| compound | symmetry | case | theory | remark | result |
|---|---|---|---|---|---|
| SrSnS₃ | Pnma, orthorhombic | (010) slab, d_slab = 7.7 Å | HSE06@PBE | - | theoretical energy gap 1.9 eV |
| body-centered cubic gold | - | substitutional Mg dopant, 1-in-32 replacement | r2SCAN | doubtful: it includes the strain energy of another functional's geometry | substitution energy E_sub -1.4 eV |